Calculated properties

Calculations on orthorhombic Hf$_2$ZrTiSi$_4$ (space group Pmm2, No. 25) with PET-OMat-S (machine-learned potential) yield a softest optical mode frequency at q = 0 (negative if unstable) of -89.42 cm^-1. With MACE-MPA-0+D3(BJ) (machine-learned potential), we obtain for trigonal TiSiC$_2$ (space group P3m1, No. 156) a softest optical mode frequency at q = 0 (negative if unstable) of 195.7 cm^-1.